Calculated properties

## La₂TeO₆ (space group Fm-3m)
GGA-PBE results
magnetic moment: 0.00 μB per atom

## Rh3Si (space group Pnma)
r²SCAN results
magnetic moment: 0.00 μB per atom

## alpha-CaAlF₅
HSE results
magnetic moment: 0.00 μB per atom

## yttrium iodide YI₃ (space group P6₃/mcm)
r2SCAN+rVV10 results
magnetic moment: 0.00 μB per atom

## natisite-type Li₂TiSiO₅
HSE results
magnetic moment: 0.00 μB per atom

## palladium oxide PdO (space group P4₂/m)
GGA-PBE results
magnetic moment: 0.00 μB per atom

## barium mercury antimonide BaHg₂Sb₂ (space group P-3m1)
r²SCAN results
magnetic moment: 0.00 μB per atom

## BaHf(BO₃)₂ (space group R-3)
r²SCAN results
magnetic moment: 0.00 μB per atom

## lithium manganese oxide LiMnO₂ (space group Pnma)
r2SCAN+U results
magnetic moment: 0.00 μB per atom

## rock-salt SnS (space group Fm-3m)
HSEsol results
magnetic moment: 0.00 μB per atom

## nickel tin phosphide Ni₂SnP (space group Pnma)
r²SCAN results
magnetic moment: 0.00 μB per atom

## Rb3LuBr6 (space group R3)
r2SCAN0 results
magnetic moment: 0.00 μB per atom

## niobium fluoride NbF₃ (space group Ibam)
r²SCAN results
magnetic moment: 0.00 μB per atom

## SrHfO3 (space group Cmcm)
r²SCAN results
magnetic moment: 0.00 μB per atom

## intermetallic PtCd₄ (space group I4/m)
r²SCAN results
magnetic moment: 0.00 μB per atom

## Bi₂FeO₂F₄ (space group Cmce)
r2SCAN+U results
magnetic moment: 0.00 μB per atom